DFT results

low-density a-InGaZnO4 (ρ = 4.75 g/cm³), O atom (bonded to 1 In, 1 Ga and 2 Zn; 3.26 Å from the defect) at an O vacancy holding one H (charge -1; as H on metal; the missing O was bonded to 1 In, 2 Ga and 1 Zn; nearest metals Ga at 1.9 Å, Ga at 2.2 Å, In at 2.3 Å, Ga at 2.9 Å and Zn at 3.0 Å); HSE06 on r2SCAN geometries (remark: such values missed their lab check; a learned potential made the glass; metals trap two of the electrons, and in HSE06 such forms are almost never as stable as charge +1; the sign means little, as η is near 1); electric quadrupole coupling constant C_Q of the O-17 nucleus: -1.95 MHz